At the scalar-relativistic r²SCAN level, an isolated neutral La–Pb atom pair (lowest-energy electronic state found) shows a HOMO level at 2.6 Å separation of -3.39 eV.